Calculated properties

formula & space group & system & method & CBM depth below vacuum [eV] \\
\hline
Ba2O3Zn & C2/c & (0 0 1)-oriented surface, d_slab = 12.4 Å & revTPSS & 1.48 \\